DFT results

[r2SCAN+D3(BJ)] USbAsO6 in Cm, 2D sheet, 1 layer: cleavage energy = 0.54 J/m²
[r2SCAN+D3(BJ)] mercury selenide in Pnma, 2D sheet, 2 layers: cleavage energy = 0.48 J/m²
[r2SCAN+D3(BJ)] WReTe4 in P-1, 2D sheet, 2 layers: cleavage energy = 0.43 J/m²
[r2SCAN+D3(BJ)] silicon monosulfide in Cmc2_1, 2D sheet, 2 layers: cleavage energy = 0.26 J/m²
[rVV10] Hf2SnSe6 in C2/m, 2D sheet, 2 layers: cleavage energy = 0.38 J/m²
[HSE06+D3] ZrSn2S2Se4 in C2/m, 2D sheet, 2 layers: cleavage energy = 0.23 J/m²
[r2SCAN+D3(BJ)] N2SI2 in P2_1/c, 2D sheet, 2 layers: cleavage energy = 0.18 J/m²
[optB88-vdW] TaPtSe2Te2 in Pm, 2D sheet, 2 layers: cleavage energy = 0.40 J/m²
[HSE06+D3] bismuth diselenide in C2/m, 2D sheet, 1 layer: cleavage energy = 0.32 J/m²
[HSE06+D3] LuSbI6 in C2, 2D sheet, 1 layer: cleavage energy = 0.12 J/m²
[r2SCAN+D3(BJ)] HfTaTi2Se8 in Cm, 2D sheet, 1 layer: cleavage energy = 0.41 J/m²
[optPBE-vdW] nickel dioxide in P6_3mc, 2D sheet, 3 layers: cleavage energy = 0.39 J/m²
[rVV10] WSnS4 in Cm, 2D sheet, 1 layer: cleavage energy = 0.42 J/m²
[PET-OMat-S+D3(BJ) (machine-learned potential)] Zr4S7Se in Cm, sheet, 3 layers: cleavage energy = 0.44 J/m²
[HSE06+D3] Bi5SbSe2Te7 in Cm, 2D sheet, 2 layers: cleavage energy = 0.27 J/m²
[PET-MAD-S 1.6+D3(BJ) (machine-learned potential)] TeSe2 in C2/m, 2D sheet, 1 layer: cleavage energy = 0.36 J/m²
[r2SCAN+D3(BJ)] InGaSeTe in P6_3mc, 2D sheet, 2 layers: cleavage energy = 0.27 J/m²
[r2SCAN+rVV10] Pt2SSe3 in Pm, sheet, 1 layer: cleavage energy = 0.36 J/m²
[r2SCAN+rVV10] Cr3CoTe8 in C2/m, sheet, 1 layer: cleavage energy = 0.48 J/m²
[r2SCAN+D3(BJ)] TaMo3S4Se4 in Pm, 2D sheet, 2 layers: cleavage energy = 0.49 J/m²
[r2SCAN+D3(BJ)] InGa2TeSe2 in Cm, 2D sheet, 2 layers: cleavage energy = 0.28 J/m²
[rev-vdW-DF2] ZrTiS4 in P2/m, 2D sheet, 1 layer: cleavage energy = 0.35 J/m²
[r2SCAN+D3(BJ)] CoAsO4 in C2/m, 2D sheet, 4 layers: cleavage energy = 0.37 J/m²
[r2SCAN+D3(BJ)] TiZrTaSe6 in R3, 2D sheet, 2 layers: cleavage energy = 0.44 J/m²